Formula & Space group & System & Theory & Calculated maximum gap around the Fermi energy [eV] & Calculated E_LUMO − E_HOMO [eV] & net spin magnetisation per cell [Bohr magnetons] & Largest atomic spin magnetic moment [Bohr magnetons] \\
\hline
Cs₂AgNbS₄ & No. 2 & lead-for-silver substitution, 1 in 4 & HSE06 & 1.703 & 1.210 & 1 & 0.252 \\